crystal; symmetry; case; method; remark; result
monoclinic Y4ScAlO9; P21/c, #14; -; DFT-HSE06; -; theoretical band gap Eg 5.5 eV
A15 V3Co; -; Pb substituting for vanadium (Pb_V), substitution level 1/24; DFT (LDA); doubtful: it includes the strain energy of another functional's geometry; energy of substitution 2.1 eV
LaTa3O9; Pnma; neutral O vacancy (site 4 of 6), 52-atom cell, from the pure elements; r2SCAN+rVV10; doubtful: it includes the strain energy of another functional's geometry; formation enthalpy 5.8 eV
orthorhombic Nb3GaC; Cmcm, #63; neutral Nb-site vacancy (VNb) (15-fold site), 30-atom cell, μi = μi(pure element); DFT-r2SCAN; -; formation enthalpy 3.8 eV
orthorhombic Fe4CoNi3Pt4; Imm2, #44; -; EAM (force field); -; volume 12 Å³ per atom
hexagonal Hf3GaN2; P63/mmc, #194; Si substituting for Ga (SiGa), with 25% silicon; DFT-HSE06; -; density of electronic states g(E) within roughly 0.4 eV on either side of the Fermi level 0.257 states/eV per atom
monoclinic Pb7STe6; C2/m, #12; Sn substituting for Pb (SnPb) (site 4 of 4), substitution level 1/21; DFT-HSE06; -; energy of substitution 0.4 eV
cubic Mn2CoZn(110); F-43m, #216; 4.0 Å thick layer; AM05; -; vacuum work function 3.7 eV
tetragonal CaNbRh2(110); P4/mmm, #123; 6.7 Å thick layer; rVV10; -; density of electronic states g(E) within roughly 0.2 eV on either side of the Fermi level 0.963 states/eV per atom
triclinic CoNi3Pt4; P1, #1; -; DFT-HSE06; -; theoretical band gap Eg 0.0 eV
trigonal GaSiO3(11-20); P-31m, #162; 9.4 Å thick layer; HSEsol; -; E_vac − E_CBM 3.5 eV
monoclinic Pd2Au8Al(100); C2/m, #12; 6.9 Å thick layer; DFT-PBEsol; -; E_surf 1.5 J m-2